First-principles data

We ran r2SCAN+rVV10 on the etch step (*N)SiCl3 + HCl(g) + H2O(g) → *NH + H2O(g) + SiCl4(g) (HCl breaking the last Si-N back bond, with H2O as the proton's relay; once the site has reacted with 2 HCl) on β-Si3N4(0001) with 6.0 × 10¹⁴ Cl/cm² and 6.0 × 10¹⁴ NH/cm² (1.50 nm² supercell) (remark: includes the strain of a crowded layer) and found that its newly formed N–H bond distance in the product state is 1.01 Å.